First-principles data

With r²SCAN, we obtain for Sc2Ir3Al [Cmmm] a width of hyperbolic range of 0.00 eV and a mean interband ε2 from 800 to 2500 nm of 54.